Calculated properties

1. Ga₂AuTi (space group P4/mmm): DFT-PBEsol bulk elastic modulus 134 GPa
2. Sn₃Pd₆SrBa₂ (space group C2/m): DFT-r2SCAN bulk elastic modulus 60 GPa